Formula & Case & Theory & Remark & Result \\
\hline
a-ZrO$_{2}$ on a-SiO$_{2}$ & mean line of the regular O atoms inside the amorphous ZrO2 in a stack & PBEsol ΔSCF on HSE06 geometries & one small model of the interface & O 1s core-electron binding energy (CEBE) relative to E$_{v}$ of amorphous ZrO$_{2}$, after one-point calibration to experiment 528.45 eV \\
OH-terminated amorphous SiO$_{2}$ (4.1 OH nm⁻²) & surface O atom (bonded to Si, and to Hf of the adsorbate; 0.6 Å below the adsorbate-free surface's top heavy atom) beside reacted HfCp(NMe2)3 (turned into C11H24HfN3 (with H from the slab, on O)), coverage 0.69 per nm² & PBEsol ΔSCF on r2SCAN+rVV10 geometries & its lab check passed, but had no case like this; one small patch, and a learned potential made the glass; the surface is metastable, as it has a lower form; other products may be lower & binding energy E$_{b}$ of the oxygen 1s level with respect to the vacuum level of the surface without adsorbates (calibrated to one measured line) 536.33 eV; XPS chemical shift of O 1s from the substrate component -1.83 eV \\
clean m-HfO$_{2}$(001) & O atom (bonded to Mo, and to Hf of the surface) of intact adsorbed MoO2Cl2, coverage 0.95 per nm² & HSE06 ΔSCF on r2SCAN+rVV10 geometries & its lab check passed, but had no case like this; the surface is metastable, as it has a lower form; partly dissociated, with a bond stretched by over 18%; at best metastable, as a reacted form is lower; a bond of the surface opens & binding energy E$_{b}$ of the oxygen 1s level with respect to the vacuum level of the surface without adsorbates (calibrated to one measured line) 536.38 eV; XPS chemical shift of O 1s from the substrate component 0.34 eV \\
pristine surface of amorphous InGaZnO$_{4}$ & O atom (bonded to C and Si; O-C 1.42 Å, O-Si 1.64 Å) of intact adsorbed Si(OEt)4, coverage 0.86 per nm² & r2SCAN ΔSCF on r2SCAN+rVV10 geometries & its lab check passed, but had no case like this; one small patch, and a learned potential made the glass; at best metastable, as a reacted form is lower & binding energy E$_{b}$ of the oxygen 1s level with respect to the vacuum level of the surface without adsorbates (calibrated to one measured line) 537.62 eV; XPS chemical shift of O 1s from the substrate component 1.58 eV; initial-state part of BE(O 1s) − BE(substrate O 1s) 0.05 eV; O 1s XPS shift due to final-state effects, measured from the substrate's own peak 1.53 eV \\
Ru(0001), with a quarter layer of O in hcp hollows (2×2) & O atom (bonded to 3 Ru of the surface) of adsorbed atomic O, coverage 0.99 per nm² & r2SCAN ΔSCF on r2SCAN+rVV10 geometries & a bond of the surface opens & BE(O 1s) relative to the Fermi edge with single-line experimental calibration 530.05 eV \\
Al$_{2}$O$_{3}$(0001) (α phase, clean surface) & surface O atom (bonded to 3 Al, and to B of the adsorbate; 0.1 Å above the adsorbate-free surface's top heavy atom) beside intact adsorbed BF3, coverage 0.73 per nm² & PBEsol ΔSCF on r2SCAN+rVV10 geometries & its lab check passed, but had no case like this; partly dissociated, with a bond stretched by over 18% & binding energy E$_{b}$ of the oxygen 1s level with respect to the vacuum level of the surface without adsorbates (calibrated to one measured line) 537.32 eV; XPS chemical shift of O 1s from the substrate component 1.85 eV \\
pristine (010) facet of Pnma NiSi (smallest lattice constant b) & O atom (bonded to N, and to Si of the surface) of intact adsorbed N2O, coverage 0.89 per nm² & RPBE ΔSCF on r2SCAN+rVV10 geometries & its lab check passed, but had no case like this; the thin slab distorts; the surface is metastable, as it has a lower form; at best metastable, as a reacted form is lower; a bond of the surface opens & BE(O 1s) relative to the Fermi edge with single-line experimental calibration 531.06 eV \\
Mo(110) surface with a 1/2 ML (2×1) oxygen overlayer in threefold sites & O atom (bonded to C, and to 2 Mo of the surface) of intact adsorbed benzaldehyde, coverage 0.89 per nm² & r2SCAN ΔSCF on r2SCAN+rVV10 geometries & its lab check passed, but had no case like this & BE(O 1s) relative to the Fermi edge with single-line experimental calibration 530.84 eV \\
CoSi$_{2}$(111) (bare, Si-Co-Si termination) & O atom (bonded to C, and to Si and Co of the surface) of intact adsorbed HCHO, coverage 0.91 per nm² & RPBE ΔSCF on r2SCAN+rVV10 geometries & its lab check passed, but had no case like this & BE(O 1s) relative to the Fermi edge with single-line experimental calibration 531.47 eV \\
bare Ge(100), with buckled dimers (p(2×2)) & O atom (in ClMoO2; bonded to Mo, and to Ge of the surface) of the adsorbed product of the step MoO2Cl2 → MoO2Cl* + Cl*, coverage 0.78 per nm² & PBEsol ΔSCF on r2SCAN+rVV10 geometries & its lab check passed, but had no case like this; the product may have lower forms; less sure, as electrons probably drifted into a level that the hole pulls down & binding energy E$_{b}$ of the oxygen 1s level with respect to the vacuum level of the surface without adsorbates (calibrated to one measured line) 535.21 eV \\
hydroxylated wurtzite ZnO(10-10), with 3.0 terminal OH, 3.0 bridging OH and 3.0 H2O per nm² & surface O atom (bonded to H and Zn; accepting 2 H bonds from O; level with the surface's top heavy atom; one of 4 alike) & r2SCAN ΔSCF on r2SCAN+rVV10 geometries & - & O 1s CEBE (vs. vacuum, calibrated to one measured line) 536.17 eV; XPS chemical shift of O 1s from the substrate component 1.22 eV; initial-state part of BE(O 1s) − BE(substrate O 1s) -0.20 eV; O 1s XPS shift due to final-state effects, measured from the substrate's own peak 1.42 eV \\
Cl/Si(100)-(2×1) (1 ML, one Cl per dimer atom) & O atom (in Cl2MoO2; bonded to Mo) of reacted MoO2Cl2 (turned into Cl3MoO2 (with Cl from the slab, on Si)), coverage 0.85 per nm² & HSE06 ΔSCF on r2SCAN+rVV10 geometries & its lab check passed, but had no case like this; other products may be lower; less sure, as electrons probably drifted into a level that the hole pulls down & binding energy E$_{b}$ of the oxygen 1s level with respect to the vacuum level of the surface without adsorbates (calibrated to one measured line) 537.03 eV \\
clean Ir(111) surface & O atom (bonded to 2 O, and to Ir of the surface) of intact adsorbed O3, coverage 0.98 per nm² & RPBE ΔSCF on r2SCAN+rVV10 geometries & at best metastable, as a reacted form is lower & BE(O 1s) relative to the Fermi edge with single-line experimental calibration 532.80 eV \\
MIM structure with a monoclinic HfO$_{2}$(010) dielectric and TiN(001) electrodes & O atom (bonded to 3 Hf at 1.99 to 2.15 Å; 2.6 Å from the defect's centre; 4.1 Å into the monoclinic HfO2(010) from the electrode's outer plane) at interstitial N (2.1 Å into the monoclinic HfO2(010) from the electrode's outer plane) in a stack & PBEsol ΔSCF on r2SCAN geometries & atoms' shifts narrowly missed their lab check; one small model of the interface; the stack has a lower, rebuilt form; includes a wider rearrangement of the stack; atoms move off their sites; the oxide's binding energies are probably too high & O 1s XPS peak position in binding energy (E$_{F}$ = 0, calibrated to one measured peak) 530.92 eV \\
m-phase ZrO$_{2}$(010) film between TiN(001) contacts with 5.5 added oxygen atoms per square nanometer & O atom (bonded to 1 Al at 1.85 Å and 3 Zr at 2.27 to 2.29 Å; bonded to the added Al; 4.4 Å into the monoclinic ZrO2(010) from the electrode's outer plane) at Al on Zr's site (3.4 Å into the monoclinic ZrO2(010) from the electrode's outer plane) in a stack & r2SCAN ΔSCF & atoms' shifts narrowly missed their lab check; one small model of the interface; includes a wider rearrangement of the stack; atoms move off their sites; the oxide's binding energies are probably too high & O 1s XPS peak position in binding energy (E$_{F}$ = 0, calibrated to one measured peak) 530.96 eV \\
gaseous (cyclopentadienyl)trimethoxotitanium (TiCp(OMe)3) & O atom (bonded to C and Ti; one of 3 alike), isolated molecule & PBEsol ΔSCF on r2SCAN+rVV10 geometries & - & O 1s CEBE (vs. vacuum, calibrated to one measured line) 536.68 eV; O 1s binding energy shift relative to O bonded to 2 H in gas-phase H$_{2}$O -3.22 eV \\